Calculated properties

Within PBEsol on r2SCAN+rVV10 geometries, a shorted BaTiO₃-based FeCAP (P4mm phase, (001) orientation) with Pt(001) electrodes (BaO-terminated, 17 cation planes thick, fcc Pt electrodes lattice-matched to the film, sharp monodomain model, top interface's terminal cations fully replaced by Pb, P pointing down, away from the top interface) (remark: the same calculation in HSE06 missed its lab check) is found to have an electron Schottky barrier height with polarization pointing away from the interface of 0.67 eV, an electron Schottky barrier height with polarization pointing toward the interface of 0.94 eV, a hole barrier Φh at the interface with negative bound polarization charge of 1.16 eV and a Φp (P pointing toward the interface) of 0.89 eV.